{"compound": "a-CaMgSi2O6", "system": "reaction Si-O + NH3 → Si-NH2 + H-O of one molecule with one Si-O bond, avg. over 3 typical bond sites", "method": "rev-vdW-DF2 on r2SCAN+rVV10 geometries", "remark": "barely checked against measurements; a learned potential made the glass; probably about 0.2 eV too low, to judge by coupled cluster on molecules; the search is unsure in glasses with a metal; includes the molecule's move from another atom, where it may react more easily", "activation barrier (from the molecule's lowest state beside the bond) [eV]": 0.93}
{"compound": "protolytic elimination of CH4 from Al(CH3)2Cl + CH3SH to form Al(CH3S)(CH3)Cl in the gas phase", "method": "PW6B95-D3(BJ)//ωB97X-D3(BJ)", "reaction enthalpy at 298 K [kJ/mol]": -108.5}
{"compound": "amorphous In-Ga-Zn oxide (In:Ga:Zn = 3:1:2)", "system": "Zn atom (bonded to 4 O; 3.01 Å from the defect) at two interstitial H from a split H2 (charge 0; as one H on metal and a hydroxyl; the metals nearest to either H are Zn at 1.6 Å, Zn at 1.9 Å, Ga at 2.3 Å, Zn at 2.5 Å and In at 2.7 Å)", "method": "r²SCAN", "remark": "such values missed their lab check; a learned potential made the glass; includes a lasting rearrangement of the glass", "quadrupole coupling C_Q of ⁶⁷Zn [MHz]": -24.4, "field-gradient asymmetry η": 0.69}
{"compound": "gas-phase dissociative ionization e⁻ + Nb(O)H(OiPr)2 → Nb(O)H(OiPr) + OiPr⁺ (rearranged) + 2 e⁻", "method": "r2SCAN-D4//ωB97X-D3(BJ)", "remark": "not checked against measurements", "thermochemical threshold energy at 0 K [eV]": 10.53}
{"compound": "a-InGaZnO (In:Ga:Zn = 2:3:1)", "system": "In atom (neighbours O at 2.04, 2.07, 2.11 and 2.21 Å; H at 1.85 Å; nearest metal Ga at 3.16 Å; 1.85 Å from the defect) at an O vacancy holding two H (charge 0; as two H on metals; the missing O was bonded to 1 In and 2 Ga; nearest metals Ga at 2.0 Å, In at 2.1 Å, Ga at 2.5 Å, In at 3.0 Å and Ga at 3.4 Å)", "method": "r²SCAN", "remark": "such values missed their lab check, which had only other elements; a learned potential made the glass", "quadrupole coupling C_Q of ¹¹⁵In [MHz]": -210, "field-gradient asymmetry η": 0.47}
{"compound": "interstitial C at the coincidence interface of C54 TiSi2(001) with N-terminated wurtzite AlN(000-1)", "system": "one solute atom per 0.79 nm², matched at 4:9 surface cells, rotated by 0.1°, AlN strained by 2.5% and 1.9%, with a the shortest axis and c the longest", "method": "r²SCAN", "remark": "not checked against measurements; an idealized interface, with no sites tried inside the AlN; the fracture surfaces are metastable; the conductor would break within itself first", "free-surface segregation energy from an interstitial site in bulk TiSi2 (negative if bound) (solute on the TiSi2 fracture surface) [eV]": -2.38}
{"compound": "the reaction Rh(EtCp)(cod)* → Rh(EtCp)* + cod* on Rh(211) precovered with 7.9 NH per nm²", "system": "1.78 nm² cell, cod: 1,5-cyclooctadiene", "method": "RPBE//rev-vdW-DF2", "remark": "the clean surface was searched harder than the layer; DFT didn't follow the whole path; it binds differently on the clean surface; the clean surface's value is doubtful", "energy of the transition state less that on the clean surface, both relative to the gas [eV]": 2.37}
{"compound": "OH-terminated α-cristobalite SiO2(101) with 4.9 single Si-OH groups per nm²", "system": "loss peak (mostly the O-H stretch of weakly hydrogen-bonded OH bonded to Si) in the infrared difference spectrum (after less before, reacting groups only, field normal to the surface, 20 cm-1 line width) of the step O-Ru(C5H5)* + H2O → O-Ru(OH)* + CpH (earlier: RuCp2 binds at O-H and loses Cp as CpH), in-plane cell area of 1.6 nm²", "method": "r2SCAN+rVV10", "remark": "not checked against measurements; the product may have lower forms", "infrared intensity lost (per cell, as that of one line of the same height) [km/mol]": 1.8}
{"compound": "HfCp(NMe2)3 adsorbed on amorphous HfO2 with 6.7 F per nm²", "system": "associative (non-dissociative) adsorption at 0.84 nm⁻²", "method": "r2SCAN+rVV10", "remark": "not checked against measurements; one small patch, and a learned potential made the glass; the surface is metastable, as it has a lower form", "adsorption energy (negative if bound) [eV]": -2.39}
{"compound": "reaction TiCl4* → TiCl3* + Cl* on Al-terminated γ-TiAl(110) precovered with 8.8 Cl per nm²", "system": "in-plane cell area 1.37 nm²", "method": "harmonic transition-state theory on RPBE//rev-vdW-DF2", "remark": "the layer has a lower arrangement that the search missed; the surface itself rearranges; the layer rearranges into a higher form than its reference, and a lower one may exist; the search may have missed a lower arrangement of the layer; may include a further rebuilding of the surface; the layer is metastable; only an estimate, as no saddle converged; may be too fast, as any rise to the separated fragments isn't counted", "log10 of the reaction probability per collision from the gas (300 °C, if the layer doesn't block it)": -47.0}
{"compound": "cubic lanthanum oxide", "system": "interstitial Au atom", "method": "HSE", "remark": "the guest may have taken a host atom's site; this charge state isn't settled", "distance from the Au atom to its nearest neighbour, O (charge -1) [Å]": 2.49, "distance from the Au atom to its nearest neighbour, O (charge -2) [Å]": 2.54}
{"compound": "Si(111):F (1 F per top Si)", "system": "etch step (*Si)2SiF2 + Br2(g) → (*Si)SiBrF2 + *SiBr (Br2 breaking the Si-Si back bond; once the site has reacted with 1 F2), simulation cell of 1.15 nm²", "method": "HSE06-D3(BJ)//r2SCAN+rVV10 with a ωB97M-V cluster correction", "remark": "r2SCAN+rVV10 missed its lab check on barriers; a lower path may exist; an adsorbed atom starts beneath the surface; other bonds change too", "reverse barrier [eV]": 2.27}
{"compound": "hydroxylated monoclinic ZrO2(-111), with 4.5 bridging OH per nm²", "system": "reaction O-AlMe(OiPr)* + H2O → O-Al(OH)(OiPr)* + CH4 (co-reactant's ligand exchange; following O-H* + AlMe2(OiPr) → O-AlMe(OiPr)* + CH4; the grafted Al is bonded to two O of the surface), 1.33 nm² cell", "method": "transition-state theory on HSE06-D3(BJ)//r2SCAN+rVV10", "remark": "r2SCAN+rVV10 missed its lab check on barriers; a higher saddle may lie on the way; the barrier may be largely the molecule's release from another site", "log10 of the rate of crossing the barrier in s⁻¹ (from the gas at 1 Torr, per free site, 300 °C)": -0.3, "log10 of the rate of crossing the barrier in s⁻¹ (from the gas at 1 Torr, per free site, 400 °C)": -0.1, "log10 of the rate constant of crossing the barrier in s⁻¹ (from the adsorbed state, 100 °C)": -5.7, "log10 of the rate constant of crossing the barrier in s⁻¹ (from the adsorbed state, 200 °C)": -1.9, "log10 of the rate constant of crossing the barrier in s⁻¹ (from the adsorbed state, 300 °C)": 0.6, "log10 of the rate constant of crossing the barrier in s⁻¹ (from the adsorbed state, 400 °C)": 2.4}
{"compound": "F-43m InP containing 3.1×10²⁰ cm⁻³ of Sn_P defects (1.56% of P sites)", "system": "periodically repeated neutral impurity, at the pure host's r2SCAN+rVV10 lattice constants, SOC not included", "method": "LAK on r2SCAN geometries", "remark": "not checked against measurements; its carriers are neither clearly free nor bound; the valence band edge is ill-defined", "mean energy of the majority-spin Sn p level in the valence band (above the valence band edge) [eV]": -0.08, "bottom of the majority-spin Sn p level in the valence band (above the valence band edge) [eV]": -0.16, "top of the majority-spin Sn p level in the valence band (above the valence band edge) [eV]": 0.010, "filling of the majority-spin Sn p level in the valence band [%]": 100, "share on Sn of the majority-spin Sn p level in the valence band [%]": 27}
{"compound": "the reaction N2O* → NO* + N* on Mo(110) precovered with 4.5 N(CH3)2 per nm²", "system": "1.12 nm² cell", "method": "optB88-vdW//rev-vdW-DF2", "remark": "not checked against measurements; an adsorbed state may be short-lived; it may split as it lands; the layer rearranges into a higher form than its reference, and a lower one may exist", "reaction energy (each species adsorbed separately) [eV]": -2.39}
{"compound": "a-La2Si2O7", "system": "one Ar atom, at one cell's bottleneck, in a ring of 4 La, 1 Si and 5 O atoms, centred 1.68 Å from the nearest atom of the undisturbed glass, closest contact Ar to O 2.60 Å", "method": "r2SCAN+rVV10", "remark": "a learned potential made the glass; bonds of the glass change; one of the path's saddles is unconfirmed, so the barrier may be too low", "length of the hop over the barrier [Å]": 4.2, "largest net move of an atom of the glass in the hop over the barrier [Å]": 1.9, "barrier of that single hop from its shallower side (at coarser settings) [eV]": 0.04, "barrier of that single hop from its deeper side (at coarser settings) [eV]": 1.58}
{"compound": "pristine platinum (111) substrate", "system": "surface Pt atom (bonded to 9 Pt, and to As of the adsorbate; 0.1 Å above the adsorbate-free surface's top heavy atom; one of 2 alike) beside reacted AsH3 (split into As (on Pt) and 3 × H (on Pt)), 0.94 nm⁻² coverage", "method": "r2SCAN ΔSCF on r2SCAN+rVV10 geometries", "remark": "its lab check passed, but had no case like this; other products may be lower", "core-level Pt 4f7/2 binding energy (from the Fermi level, calibrated to one measured line) [eV]": 71.40, "core-level Pt 4f7/2 binding-energy shift (relative to the substrate's own line) [eV]": 0.34, "initial-state part of the Pt 4f7/2 shift (relative to the substrate's own line) [eV]": 0.03, "final-state (screening) part of the Pt 4f7/2 shift (relative to the substrate's own line) [eV]": 0.31}
{"compound": "β-phase Si3N4 (10-10) surface with areal densities of 4.5 NH2/nm² and 4.5 NH/nm²", "system": "band of the Si-N stretch of NH bonded to Hf and Si (one mode per cell) at the reacting site after the step N-H* + Hf(NMe2)4 → N-Hf(NMe2)3* + HNMe2, in-plane cell area of 1.3 nm²", "method": "GGA-PBEsol", "remark": "such values missed their lab check in r2SCAN+rVV10; the product may have lower forms", "harmonic wavenumber [cm-1]": 889}
{"compound": "InP(100)-(2×2) terminated by P dimers each carrying one H", "system": "etch step *PH + HCl(g) → Cl (on 2 In) + *PH-H (HCl splitting its H-Cl bond), surface area of 1.39 nm² per cell", "method": "RPBE//r2SCAN+rVV10", "remark": "not checked against measurements", "adsorption energy before reaction (negative if bound) [eV]": -0.04, "reaction energy (from the separated reactants to the product) [eV]": -0.74}
{"compound": "RP-phase Sr4Ti3O10 with 2 Hf_Ti per 2 f.u.", "system": "minimum-energy arrangement found, unstressed, space group P21/c, Ruddlesden-Popper parent axes a ≤ b", "method": "GGA-PBEsol", "remark": "not checked against measurements; the Ruddlesden-Popper cell can't hold tilts that may lower it", "lattice constant a [Å]": 3.943, "lattice constant b [Å]": 3.943, "lattice constant c [Å]": 28.398, "volume per formula unit [Å³]": 220.77, "mean bond angle at the anions that join octahedra [degrees]": 168.0, "largest deviation of a cell angle from 90° [degrees]": 0.1}
{"compound": "vapor-phase conversion of IrH(PF3)4 and NH2 into Ir(PF3)4 and NH3 by an abstraction mechanism", "method": "PBE0-D3(BJ)//ωB97X-D3(BJ)", "remark": "the same calculation in ωB97M-V missed its lab check on activation energies; strong spin-orbit coupling is left out", "activation enthalpy at 298 K (from separated reactants, doublet path) [kJ/mol]": -14.0}
{"compound": "AlOs", "space_group": "No. 221", "system": "Na dopant on an Al site", "method": "optB86b-vdW on r2SCAN geometries", "remark": "not checked against measurements", "solution energy (against bulk Na and bulk Al) [eV]": 4.56}
{"compound": "amorphous gallium-zinc oxide (5:1 Ga:Zn)", "system": "O atom (bonded to 2 Ga and 1 Zn; 2.66 Å from the defect) at an O vacancy (charge +2; the missing O was bonded to 3 Ga; nearest metals Ga at 2.2 Å, Ga at 2.5 Å, Ga at 2.6 Å, Ga at 3.1 Å and Zn at 3.1 Å)", "method": "LAK on r2SCAN geometries", "remark": "such values missed their lab check; a learned potential made the glass", "quadrupole coupling C_Q of ¹⁷O [MHz]": 4.93}
{"compound": "amorphous Ga-Zn oxide (Ga:Zn = 1:1)", "system": "Ga atom (bonded to 4 O; 3.53 Å from the defect) at an O vacancy holding one H (charge +1; as H on metal; the missing O was bonded to 2 Ga and 1 Zn; nearest metals Ga at 1.8 Å, Zn at 2.0 Å, Ga at 3.1 Å, Ga at 3.5 Å and Zn at 3.6 Å)", "method": "r²SCAN", "remark": "not checked against measurements; a learned potential made the glass; without the cell's charged background, about 0.2 eV higher per unit of positive charge; with the core hole its sign may differ", "initial-state Ga 1s binding-energy shift (relative to its element's mean in the defect-free film) [eV]": -0.07, "initial-state Ga 1s binding-energy shift (relative to the same atom without the defect) [eV]": 0.08}